Simulation summary

Compound & Symmetry & Method & R at λ = 450 nm [%] & R at λ = 550 nm [%] & R at λ = 633 nm [%] & R at λ = 650 nm [%] \\
\hline
LaSc$_2$Co & P4/mmm & r2SCAN meta-GGA & 57 & 57 & 57 & 58 \\
Ba3Pt8Au & R3m & r2SCAN meta-GGA & 50 & 55 & 57 & 56 \\
Ti$_{10}$RhSb$_5$ & I422 & r2SCAN meta-GGA & 45 & 42 & 48 & 49 \\
Ca$_6$InO$_8$ & Fm$\bar{3}$m & r2SCAN meta-GGA & 7 & 13 & 10 & 9 \\
CaMgPt$_2$Ga & I$\bar{4}$m2 & r2SCAN meta-GGA & 48 & 55 & 57 & 58 \\
Ta$_4$SiSb$_2$ & I4/mcm & r2SCAN meta-GGA & 52 & 52 & 53 & 54 \\
Y4Te2SeS & P2/m & r²SCAN+rVV10 & 25 & 41 & 49 & 51 \\
Ca$_2$Zn$_2$Sn & Immm & r2SCAN meta-GGA & 54 & 62 & 63 & 63 \\
Hf$_4$IrAu & P4/mmm & r2SCAN meta-GGA & 49 & 52 & 52 & 51 \\
Pd$_3$TiSe$_4$ & P$\bar{4}$3m & r²SCAN+rVV10 & 27 & 15 & 58 & 59 \\
Cu$_2$Au$_5$Al & Pbam & r2SCAN meta-GGA & 53 & 61 & 77 & 80 \\
CaGaAl$_2$ & Pnma & r2SCAN meta-GGA & 58 & 56 & 53 & 52 \\
NbPdCu2 & Pmmn & r2SCAN meta-GGA & 53 & 55 & 57 & 57 \\
Y$_3$Rh$_9$Zn$_3$Si$_2$ & P$\bar{6}$2m & r2SCAN meta-GGA & 47 & 54 & 55 & 55 \\
Cu$_5$AuGa$_2$ & I4/mmm & r2SCAN meta-GGA & 59 & 70 & 69 & 69 \\
Cu$_2$C$_2$N$_3$H$_2$Cl$_2$ & Imma & r2SCAN meta-GGA & 12 & 10 & 8 & 8 \\
Sc5Rh4Ga & P4/mmm & r2SCAN meta-GGA & 38 & 43 & 54 & 56 \\
Sc$_2$Au$_3$Zn & P$\bar{3}$m1 & r2SCAN meta-GGA & 40 & 47 & 60 & 62 \\
PdSbAs$_2$ & C2/m & r2SCAN meta-GGA & 61 & 57 & 58 & 58 \\
Ca$_{10}$Sb$_4$O$_3$ & I4/mmm & r2SCAN meta-GGA & 29 & 20 & 15 & 15 \\
Ba$_2$Pd$_6$AuBi & R$\bar{3}$ & r2SCAN meta-GGA & 48 & 52 & 51 & 51 \\
Ti$_2$MoRu & P4/mmm & r2SCAN meta-GGA & 54 & 57 & 57 & 57 \\
CuAgAu$_6$ & P4/mmm & r2SCAN meta-GGA & 44 & 58 & 84 & 88 \\
BaSnTe$_2$F & P4/nmm & r²SCAN+rVV10 & 50 & 43 & 39 & 40 \\